the elementary step NH3* → NH2* + H* on CH2CHCH2-covered Ir(211) with 1.8 preadsorbed CH2CHCH2 per nm² (1.09 nm² cell) was studied in harmonic transition-state theory on RPBE//rev-vdW-DF2, where its log10 of the rate constant of the forward reaction in s⁻¹ at 200 °C equals 4.9, its log10 of the rate constant of the forward reaction in s⁻¹ at 300 °C equals 6.3, its log10 of the rate constant of the forward reaction in s⁻¹ at 400 °C equals 7.3 and its log10(k_rev/s⁻¹) at 300 °C, per site at unit coverages equals 0.2.
Within harmonic transition-state theory on RPBE//rev-vdW-DF2, the reaction Rh(MeCp)(chd)* → Rh(cyclo[C(CH2)CHCHCHCH])(chd)* + H* on Rh(111) precovered with 1.3 (MeCp) per nm² (1.57 nm² cell, chd: 1,3-cyclohexadiene) (remark: may be too fast, as any rise to the separated fragments isn't counted; the reactant is unbound in this method, so this means little) is found to have a log10 of the rate constant of the forward reaction in s⁻¹ at 200 °C of 7.1, a log10 of the rate constant of the forward reaction in s⁻¹ at 300 °C of 8.0 and a log10 of the rate constant of the forward reaction in s⁻¹ at 400 °C of 8.7.
Within harmonic transition-state theory on RPBE//rev-vdW-DF2, the reaction MoCp2Cl2* → Mo(cyclo[CCHCHCHCH])CpCl2* + H* on Mo(110) precovered with 1.7 (Cp) per nm² (1.75 nm² cell) (remark: an adsorbed state may be short-lived; the barrier may be too low, as DFT didn't follow the whole path; may be too fast, as any rise to the separated fragments isn't counted) is found to have a log10 of the rate constant of the forward reaction in s⁻¹ at 200 °C of 8.3, a log10 of the rate constant of the forward reaction in s⁻¹ at 300 °C of 9.1 and a log10 of the rate constant of the forward reaction in s⁻¹ at 400 °C of 9.7.
Within harmonic transition-state theory on optB88-vdW//rev-vdW-DF2, Al(C2H5)3Cl* → Al(C2H5)2Cl* + C2H5* on the Al/Cu-terminated θ-CuAl2(101) surface (remark: the same calculation in rev-vdW-DF2 missed its lab check on barriers; an earlier saddle may be higher; only an estimate, as no saddle converged) is found to have a log10 of the rate constant of the forward reaction in s⁻¹ at 200 °C of 10.7, a log10 of the rate constant of the forward reaction in s⁻¹ at 300 °C of 11.1, a log10 of the rate constant of the forward reaction in s⁻¹ at 400 °C of 11.3 and a log10(k_rev/s⁻¹) at 300 °C, per site at unit coverages of 4.3.
Within harmonic transition-state theory on optB88-vdW//rev-vdW-DF2, the reaction (CH3)2NNH2* → CH3N(CH2)NH2* + H* on Ru(0001) precovered with 1.3 PhEt per nm² (1.59 nm² cell, PhEt: ethylbenzene) (remark: the same calculation in rev-vdW-DF2 missed its lab check on clean surfaces' barriers; may be too fast, as any rise to the separated fragments isn't counted) is found to have a log10 of the rate constant of the forward reaction in s⁻¹ at 200 °C of 5.4, a log10 of the rate constant of the forward reaction in s⁻¹ at 300 °C of 6.6 and a log10 of the rate constant of the forward reaction in s⁻¹ at 400 °C of 7.5.
Within harmonic transition-state theory on RPBE//rev-vdW-DF2, NiHCl_ads → NiCl_ads + H_ads on aluminum-terminated Ni2Al3(10-11) is found to have a log10 of the rate constant of the forward reaction in s⁻¹ at 200 °C of 10.2, a log10 of the rate constant of the forward reaction in s⁻¹ at 300 °C of 10.8, a log10 of the rate constant of the forward reaction in s⁻¹ at 400 °C of 11.2 and a log10(k_rev/s⁻¹) at 300 °C, per site at unit coverages of 9.4.
the reaction CH3N(CH2)CH2* → CH2N(CH2)CH2* + H* on Al/Cu-terminated η2-CuAl(001) (axes b < c < a) was studied in harmonic transition-state theory on optB88-vdW//rev-vdW-DF2 (remark: the same calculation in rev-vdW-DF2 missed its lab check on barriers), where its log10 of the rate constant of the forward reaction in s⁻¹ at 200 °C equals 0.0, its log10 of the rate constant of the forward reaction in s⁻¹ at 300 °C equals 2.3, its log10 of the rate constant of the forward reaction in s⁻¹ at 400 °C equals 4.0 and its log10(k_rev/s⁻¹) at 300 °C, per site at unit coverages equals 6.7.
cleavage of SiH3Cl* into SiH3* and Cl* on NiSi(111) with Ni/Si termination and 1.9 preadsorbed EtCp per nm² (1.54 nm² cell) was studied in harmonic transition-state theory on rev-vdW-DF2 (remark: this method missed its lab check on clean surfaces' barriers; an adsorbed state may be short-lived), where its log10 of the rate constant of the forward reaction in s⁻¹ at 200 °C equals 10.2, its log10 of the rate constant of the forward reaction in s⁻¹ at 300 °C equals 10.5 and its log10 of the rate constant of the forward reaction in s⁻¹ at 400 °C equals 10.8.
Within harmonic transition-state theory on rev-vdW-DF2, SiH2Cl2(ads) → SiHCl2(ads) + H(ads) on Mo3Si(110) (Si termination, Br precoverage 7.4 nm⁻²) (1.35 nm² cell) (remark: this method missed its lab check on clean surfaces' barriers; the saddle has no imaginary mode on a rigid slab; the layer rearranges into a higher form than its reference, and a lower one may exist) is found to have a log10 of the rate constant of the forward reaction in s⁻¹ at 200 °C of 0.6, a log10 of the rate constant of the forward reaction in s⁻¹ at 300 °C of 2.4, a log10 of the rate constant of the forward reaction in s⁻¹ at 400 °C of 3.8 and a log10 of the probability of reaction per impinging gas molecule at 300 °C, provided the layer does not block it of -11.2.
Within harmonic transition-state theory on RPBE//rev-vdW-DF2, RuH(PF3)* dissociation into RuH* and PF3* on the Al/Ru-terminated RuAl(110) surface (remark: a ligand is bound by another atom than usual; the saddle has no imaginary mode on a rigid slab) is found to have a log10 of the rate constant of the forward reaction in s⁻¹ at 200 °C of 12.2, a log10 of the rate constant of the forward reaction in s⁻¹ at 300 °C of 12.3 and a log10 of the rate constant of the forward reaction in s⁻¹ at 400 °C of 12.4.
Within harmonic transition-state theory on optB88-vdW//rev-vdW-DF2, the reaction SiH2I2* → SiH2I* + I* on Co/Si-terminated CoSi(100) precovered with 3.4 CH2CHCH2 per nm² (1.17 nm² cell) (remark: the same calculation in rev-vdW-DF2 missed its lab check on clean surfaces' barriers; the layer rearranges into a higher form than its reference, and a lower one may exist; it may split as it lands; the barrier may be too high, as the path starts above the reactants' lowest state) is found to have a log10 of the rate constant of the forward reaction in s⁻¹ at 200 °C of 5.2, a log10 of the rate constant of the forward reaction in s⁻¹ at 300 °C of 6.5 and a log10 of the rate constant of the forward reaction in s⁻¹ at 400 °C of 7.4.
Within harmonic transition-state theory on optB88-vdW//rev-vdW-DF2, SiH2I2* → SiH2I* + I* on Si-terminated C54-TiSi2(111) with 15.4 F/nm² preadsorbed (1.36 nm² cell) (remark: the same calculation in rev-vdW-DF2 missed its lab check on clean surfaces' barriers; the surface itself rearranges; the layer rearranges into a lower form than its reference; the layer has a lower arrangement that the search missed; counts from the reactant's rearranged layer; the top may be too high, as its layer is in a higher form than the reactant's; may include a further rebuilding of the surface) is found to have a log10 of the rate constant of the forward reaction in s⁻¹ at 200 °C of -14.1, a log10 of the rate constant of the forward reaction in s⁻¹ at 300 °C of -9.5 and a log10 of the rate constant of the forward reaction in s⁻¹ at 400 °C of -6.3.
Within harmonic transition-state theory on optB88-vdW//rev-vdW-DF2, the reaction HI* → H* + I* on Si-terminated TaSi2(10-12) precovered with 7.9 Si per nm² (1.53 nm² cell) (remark: the same calculation in rev-vdW-DF2 missed its lab check on clean surfaces' barriers) is found to have a log10 of the rate constant of the forward reaction in s⁻¹ at 200 °C of 11.4, a log10 of the rate constant of the forward reaction in s⁻¹ at 300 °C of 11.4, a log10 of the rate constant of the forward reaction in s⁻¹ at 400 °C of 11.5 and a reactive sticking coefficient at 300 °C (log10) of -0.2.
Within harmonic transition-state theory on r2SCAN+rVV10//rev-vdW-DF2, the surface reaction MoO2Br2* → MoO2Br* + Br* on silicon-terminated tetragonal MoSi2(112) precovered with 6.5 CH3/nm² (1.24 nm² cell) (remark: the same calculation in rev-vdW-DF2 missed its lab check on clean surfaces' barriers; the surface itself rearranges; the layer rearranges into a higher form than its reference, and a lower one may exist; it may split as it lands; the layer has a lower arrangement that the search missed; the saddle has no imaginary mode on a rigid slab; may include a further rebuilding of the surface; may be too fast, as any rise to the separated fragments isn't counted) is found to have a log10 of the rate constant of the forward reaction in s⁻¹ at 200 °C of 7.7, a log10 of the rate constant of the forward reaction in s⁻¹ at 300 °C of 8.5 and a log10 of the rate constant of the forward reaction in s⁻¹ at 400 °C of 9.1.